Calculated properties

According to r2SCAN, a neutral Mo vacancy in MoPt2 (Immm) (Mo-rich) has a formation energy of 2.41 eV.
At the r2SCAN level, a neutral Ti vacancy in Ti2ZnN (P63/mmc) (Ti-rich) shows a formation energy of 3.42 eV.